Q: What does scalar-relativistic MP2 give for an isolated Mn⁰–Ba⁰ atom pair (lowest electronic state found, relative to the separate atoms) (remark: not checked against measurements; less sure, as one determinant describes the pair poorly; far from CCSD(T), as second order isn't enough)?
A: The interatomic potential energy U(r) at r = 1.5 Å is 15.88 eV and the interatomic potential energy U(r) at r = 2 Å is 0.846 eV.

Task: estimate the scalar-relativistic MP2 result for an isolated H⁰–Xe⁰ atom pair (lowest electronic state found, relative to the separate atoms) (remark: not checked against measurements).
Answer: interatomic potential energy U(r) at r = 0.05 Å 10035.7 eV, interatomic potential energy U(r) at r = 0.07 Å 6263.0 eV, interatomic potential energy U(r) at r = 0.1 Å 3635.0 eV, interatomic potential energy U(r) at r = 0.125 Å 2519.6 eV, interatomic potential energy U(r) at r = 0.15 Å 1846.8 eV and interatomic potential energy U(r) at r = 0.2 Å 1109.5 eV

Q: What does scalar-relativistic CCSD(T) give for an isolated Se⁰–Sn⁰ atom pair (lowest electronic state found, relative to the separate atoms) (remark: not checked against measurements)?
A: The interatomic potential energy U(r) at r = 0.35 Å is 6899.7 eV, the interatomic potential energy U(r) at r = 0.4 Å is 4887.1 eV, the interatomic potential energy U(r) at r = 0.8 Å is 513.1 eV, the interatomic potential energy U(r) at r = 0.9 Å is 312.0 eV, the interatomic potential energy U(r) at r = 1 Å is 192.6 eV and the interatomic potential energy U(r) at r = 1.1 Å is 121.6 eV.

Task: estimate the scalar-relativistic MP2 result for an isolated pair of neutral V and Pd atoms (lowest electronic state found, relative to the separate atoms) (remark: not checked against measurements).
Answer: interatomic potential energy U(r) at r = 0.3 Å 7056.7 eV, interatomic potential energy U(r) at r = 0.35 Å 4731.2 eV, interatomic potential energy U(r) at r = 0.4 Å 3305.0 eV, interatomic potential energy U(r) at r = 0.45 Å 2376.1 eV, interatomic potential energy U(r) at r = 0.5 Å 1752.4 eV and interatomic potential energy U(r) at r = 0.6 Å 988.6 eV